Calculated properties

r2SCAN predicts that B3 ZnO (remark: doubtful: it includes the strain energy of another functional's geometry) has a relative energy vs. the P42/mnm polymorph of -24.32 meV atom⁻¹.